First-principles data

At the rVV10 level, a 2D sheet of monoclinic Sb$_{2}$Se$_{3}$ (P2$_{1}$/c) (2L) shows a cleaving energy of 0.48 J/m². According to r2SCAN+D3(BJ), a 2D sheet of rhombohedral YBr$_{3}$ (R$\bar{3}$) (3L) has a cleaving energy of 0.17 J/m². According to rVV10, a 2D sheet of monoclinic TaMo$_{3}$Se$_{8}$ (Pm) (2L) has a cleaving energy of 0.51 J/m². At the r2SCAN+D3(BJ) level, a 2D form of monoclinic Mo2 Re1 S8 W1 (Cm, No. 8) (1 layer) shows a cleaving energy of 0.44 J/m². At the r2SCAN+rVV10 level, a 2D sheet of hexagonal Fe$_{3}$GeTe$_{2}$ (P6$_{3}$/mmc) (1L nanosheet) shows a cleaving energy of 0.43 J/m². According to r2SCAN+D3(BJ), a 2D sheet of rhombohedral InBi$_{2}$Se$_{4}$ (R$\bar{3}$m) (2L) has a cleaving energy of 0.33 J/m². According to SevenNet-l3i5+D3(BJ) (machine-learned potential), a 2D sheet of monoclinic SbSe$_{2}$ (C2/m) (1L nanosheet) has a cleaving energy of 0.43 J/m². At the optB88-vdW level, a 2D sheet of trigonal Hf$_{3}$S$_{2}$SeTe$_{3}$ (P31m) (1L nanosheet) shows a cleaving energy of 0.39 J/m².